First-principles data

We ran PBEsol on ScBiV2O8 (I-4m2) and found that its static relative permittivity is 23.4.